Q: What does r2SCAN+U give for Rb3PuF6 (C2)?
A: The abs(m_spin) on Pu (SOC) is 4.22 μB and the total spin moment (SOC included) is 4.86 μB per formula unit.

Task: estimate the r2SCAN result for PuCuAsO (#129).
Answer: abs(m_spin) on Pu (SOC) 3.85 μB and total spin moment (SOC included) 4.19 μB per formula unit

Task: estimate the r2SCAN+rVV10 result for Rb2Au2NpTe4 (C2/m).
Answer: abs(m_spin) on Np (SOC) 3.18 μB

Q: What does r2SCAN+rVV10 give for GaUBr6 (#12)?
A: The abs(m_spin) on U (SOC) is 1.16 μB.

Q: What does r2SCAN give for V6PdSb (#200)?
A: The abs(m_spin) on V (SOC) is 1.13 μB.

Q: What does r2SCAN+U give for MnSb4O6Cl2 (#19)?
A: The abs(m_spin) on Mn (SOC) is 4.20 μB and the total spin moment (SOC included) is 2.50 μB per formula unit.

Q: What does r2SCAN+rVV10 give for CrSnSe2 (P21/m)?
A: The abs(m_spin) on Cr (SOC) is 2.75 μB.

Q: What does r2SCAN give for Ti3Ta (#44)?
A: The abs(m_spin) on Ti (SOC) is 0.38 μB.

Q: What does r2SCAN+U give for TlBiMnF6 (#163)?
A: The abs(m_spin) on Mn (SOC) is 4.27 μB and the total spin moment (SOC included) is 5.00 μB per formula unit.

Task: estimate the r2SCAN result for TlCr4VS8 (#8).
Answer: abs(m_spin) on V (SOC) 1.61 μB

Task: estimate the r2SCAN result for Hf3Zr3MnTe2 (#189).
Answer: abs(m_spin) on Mn (SOC) 2.58 μB and total spin moment (SOC included) 2.09 μB per formula unit

Task: estimate the r2SCAN result for La6SnGe2 (Immm).
Answer: abs(m_spin) on La (SOC) 0.17 μB and total spin moment (SOC included) 2.35 μB per formula unit

Task: estimate the r2SCAN result for Ba2NiPt4Sn3 (P-4m2).
Answer: abs(m_spin) on Ni (SOC) 0.99 μB and total spin moment (SOC included) 1.11 μB per formula unit

Q: What does r2SCAN+rVV10 give for Na3Ca2UTe6 (#12)?
A: The abs(m_spin) on U (SOC) is 1.53 μB.

Task: estimate the r2SCAN+U result for AcMnTeO6 (#9).
Answer: abs(m_spin) on Mn (SOC) 3.36 μB and total spin moment (SOC included) 4.00 μB per formula unit

Q: What does r2SCAN+U+rVV10 give for KMnSbI6 (#149)?
A: The abs(m_spin) on Mn (SOC) is 4.62 μB.